According to HSE06+D3(BJ), trigonal Y3BiSe4F4 [P3m1, no. 156] has a formation energy from the elements of -2.71 eV per atom.
At the PBEsol level, tetragonal HfPtGe2 [P4/nmm, no. 129] shows a formation energy from the elements of -0.62 eV per atom.
At the SevenNet-0 (machine-learned potential) level, monoclinic MgCu2SiS3Se [Cm, no. 8] shows a formation energy from the elements of -0.66 eV per atom.
According to MACE-MPA-0 (machine-learned potential), monoclinic Zn4SSe3 [Cm, no. 8] has a formation energy from the elements of -0.74 eV per atom.
According to HSE06, tetragonal Mg2YIr2 [I4/mmm, no. 139] has a formation energy from the elements of -0.47 eV per atom.
At the PBEsol level, tetragonal Sc2RhPt [P4/mmm, no. 123] shows a formation energy from the elements of -1.10 eV per atom.
According to HSE06, monoclinic Cs2ThCl4IBr [Cm, no. 8] has a formation energy from the elements of -2.18 eV per atom.
According to PET-OMAD-S+D3(BJ) (machine-learned potential), tetragonal Li2Au2TiS4 [I-42m, no. 121] has a formation energy from the elements of -0.90 eV per atom.
At the HSE06 level, TiSi5Mo2Ru4 [I4/mmm] shows a formation energy from the elements of -0.66 eV per atom.
According to HSE06, triclinic ZnInGaTeS3 [P1, no. 1] has a formation energy from the elements of -0.72 eV per atom.
At the LDA level, CsNa2TaS4 [I-42m] shows a formation energy from the elements of -1.36 eV per atom.
According to r2SCAN, Hf2SnGeO8 [C222] has a formation energy from the elements of -2.71 eV per atom.
According to r2SCAN+SOC, orthorhombic AgSn [Amm2, no. 38] (remark: doubtful: it includes the strain energy of another functional's geometry) has a formation energy from the elements of 0.16 eV per atom.
According to r2SCAN+SOC, MgCd7SSe7 [P3m1] has a formation energy from the elements of -0.85 eV per atom.
According to MS-PBEl, AuAlTe2 [R-3m] has a formation energy from the elements of -0.25 eV per atom.
According to PBEsol, cubic V6InSb [Pm-3, no. 200] has a formation energy from the elements of -0.07 eV per atom.
At the LDA level, tetragonal Cd5S4Te [I-4, no. 82] (remark: doubtful: it includes the strain energy of another functional's geometry) shows a formation energy from the elements of -0.59 eV per atom.
According to optB88-vdW, monoclinic LaLu2F3At6 [Cm, no. 8] (remark: doubtful: it includes the strain energy of another functional's geometry) has a formation energy from the elements of -2.34 eV per atom.
According to PET-OMat-S (machine-learned potential), orthorhombic MgHf2Pt2 [Immm, no. 71] has a formation energy from the elements of -0.80 eV per atom.
At the PET-OMAD-S+D3(BJ) (machine-learned potential) level, ZnInGaSeS2Te [P1] shows a formation energy from the elements of -0.57 eV per atom.
According to rev-vdW-DF2, tetragonal CdHg2SnTe4 [I-4, no. 82] has a formation energy from the elements of -0.11 eV per atom.
According to PBEsol, hexagonal Mg2LaZn3 [P6/mmm, no. 191] has a formation energy from the elements of -0.19 eV per atom.
According to HSE06, AgInSn [Amm2] (remark: doubtful: it includes the strain energy of another functional's geometry) has a formation energy from the elements of 0.04 eV per atom.
At the LDA level, cubic Mo3Co [Pm-3n, no. 223] (remark: doubtful) shows a formation energy from the elements of 0.04 eV per atom.
At the LDA level, tetragonal NaBa2SbO [P4/mmm, no. 123] shows a formation energy from the elements of -1.70 eV per atom.
At the MACE-MPA-0 (machine-learned potential) level, Cu2AuIn [P4/mmm] shows a formation energy from the elements of -0.04 eV per atom.
According to r2SCAN+SOC, Ca2SnSb2 [Immm] has a formation energy from the elements of -0.78 eV per atom.
According to r2SCAN, triclinic ZnCd4S3Te2 [P1, no. 1] has a formation energy from the elements of -0.71 eV per atom.
According to r2SCAN, tetragonal BeZnS2 [I-42d, no. 122] has a formation energy from the elements of -1.11 eV per atom.
According to PBEsol, rhombohedral NaYSeTe [R3m, no. 160] has a formation energy from the elements of -1.51 eV per atom.
At the HSE06 level, cubic Pt7Ag [Fm-3m, no. 225] shows a formation energy from the elements of -0.03 eV per atom.
According to r2SCAN, rhombohedral InAsSnS [R3m, no. 160] has a formation energy from the elements of -0.28 eV per atom.